First-principles data

r2SCAN+rVV10 predicts that Ag2CdTiS4 (#82) has a theoretical density of 4.56 g/cc, a formation energy with respect to competing phases of 40 meV atom⁻¹ and an E_coh of 3.88 eV/atom.
r2SCAN+rVV10 gives Cd5Te4Cl2 (#160) a theoretical density of 5.16 g/cc, a formation energy with respect to competing phases of 58 meV atom⁻¹ and an E_coh of 2.46 eV/atom.
DFT-r2SCAN predicts that BaLaGaO4 (#107) has a theoretical density of 6.87 g/cc, a formation energy with respect to competing phases of 77 meV atom⁻¹ and an E_coh of 5.80 eV/atom.
DFT-r2SCAN gives LiZr2S4 (Fd-3m) a theoretical density of 3.54 g/cc, a formation energy with respect to competing phases of 1 meV atom⁻¹, an E_coh of 5.34 eV/atom and a DOS(EF) of 0.53 per eV per atom.
DFT-r2SCAN predicts that BaC8 (#191) has a theoretical density of 3.44 g/cc, an E_coh of 7.10 eV/atom and a DOS(EF) of 0.212 per eV per atom.
DFT-r2SCAN predicts that tetragonal LaVO4 (I41/amd) has a theoretical density of 4.63 g/cc, a formation energy with respect to competing phases of -172 meV atom⁻¹ and an E_coh of 6.60 eV/atom.
r2SCAN+rVV10 predicts that RaAgTeF (#129) has a theoretical density of 7.72 g/cc and an E_coh of 4.21 eV/atom.
DFT-PBEsol predicts that KNi2As2 (#139) has a theoretical density of 5.29 g/cc and a DOS(EF) of 0.62 per eV per atom.
DFT-r2SCAN gives Hf3HF11 (P1) a theoretical density of 6.91 g/cc, a formation energy with respect to competing phases of 32 meV atom⁻¹ and an E_coh of 5.80 eV/atom.
r2SCAN+D4 predicts that AlGeTe (#166) has a theoretical density of 4.44 g/cc.
DFT-PBEsol predicts that ZnAl (P4/nmm) has a theoretical density of 5.06 g/cc and a DOS(EF) of 0.29 per eV per atom.
r2SCAN+rVV10 predicts that Mg3NbON3 (#221) has a theoretical density of 4.71 g/cc, a formation energy with respect to competing phases of 62 meV atom⁻¹ and an E_coh of 5.34 eV/atom.
When ZnCl2 (phase not stated) is measured, the density is 2.9 g/cm³ (298 K) and the cohesive energy is 2.67 eV per atom. r2SCAN+rVV10 predicts that ZnCl2 (zinc chloride) (#152) has a theoretical density of 3.13 g/cc, a formation energy with respect to competing phases of 19 meV atom⁻¹ and an E_coh of 2.84 eV/atom.
DFT-r2SCAN gives Ba2Tl3Ga (P2/m) a theoretical density of 8.19 g/cc, a formation energy with respect to competing phases of 38 meV atom⁻¹, an E_coh of 2.69 eV/atom and a DOS(EF) of 0.23 per eV per atom.
DFT-PBEsol predicts that BaPtBi3 (#107) has a theoretical density of 10.33 g/cc and a DOS(EF) of 0.40 per eV per atom.
DFT-PBEsol predicts that CaAuZn2P2 (#194) has a theoretical density of 6.34 g/cc and a DOS(EF) of 0.13 per eV per atom.